{"compound": "Y₂Al₂Sn", "space_group": "P4/mbm, No. 127", "method": "r²SCAN", "average Bader volume of Y [Å^3]": 17.8, "average Bader volume of Al [Å^3]": 23.8, "average Bader volume of Sn [Å^3]": 35.3}
{"compound": "Ta₆Mo₅Fe", "space_group": "Immm, No. 71", "method": "r²SCAN", "average Bader volume of Ta [Å^3]": 15.4, "average Bader volume of Mo [Å^3]": 17.7, "average Bader volume of Fe [Å^3]": 14.9}
{"compound": "MgFeW₂N₄", "space_group": "P2₁/m, No. 11", "method": "r²SCAN", "average Bader volume of Mg [Å^3]": 4.5, "average Bader volume of Fe [Å^3]": 9.1, "average Bader volume of W [Å^3]": 10.7, "average Bader volume of N [Å^3]": 11.0}
{"compound": "Ag₄GeTe₃", "space_group": "Cc, No. 9", "method": "r2SCAN+rVV10", "average Bader volume of Ag [Å^3]": 21.1, "average Bader volume of Ge [Å^3]": 20.5, "average Bader volume of Te [Å^3]": 33.5}
{"compound": "NaWSbO₆", "space_group": "Imma, No. 74", "method": "r²SCAN", "average Bader volume of Na [Å^3]": 9.8, "average Bader volume of W [Å^3]": 8.5, "average Bader volume of Sb [Å^3]": 8.7, "average Bader volume of O [Å^3]": 15.2}
{"compound": "Sr₁₆Cu₈O₁₆(BO₃)(CO₃)₇", "space_group": "P1, No. 1", "method": "r²SCAN", "average Bader volume of Sr [Å^3]": 16.2, "average Bader volume of Cu [Å^3]": 10.1, "average Bader volume of B [Å^3]": 1.5, "average Bader volume of C [Å^3]": 2.7, "average Bader volume of O [Å^3]": 13.5}
{"compound": "Ca₂CdOsO₆", "space_group": "R3, No. 146", "method": "r²SCAN", "average Bader volume of Ca [Å^3]": 12.0, "average Bader volume of Cd [Å^3]": 14.3, "average Bader volume of Os [Å^3]": 10.2, "average Bader volume of O [Å^3]": 13.6}
{"compound": "double perovskite LiBa₂IO₆", "method": "r²SCAN", "average Bader volume of Li [Å^3]": 3.4, "average Bader volume of Ba [Å^3]": 21.9, "average Bader volume of I [Å^3]": 8.2, "average Bader volume of O [Å^3]": 13.7}